Within r2SCAN, interstitial H near the interface of nitrided SiO2 on 4H-SiC(11-20) (2.1 Å into the amorphous SiO2 from interface 1, bonded to 1 N at charge +1, bonded to 1 Si at charge -1) (remark: one site in one model; one charge is only metastable; its rebonding leaves an atom further out short of a bond; its depth differs with its charge; the same calculation in HSE06 missed its lab check) is found to have an ε(+1/0) − E_VBM, 4H-SiC of 3.02 eV.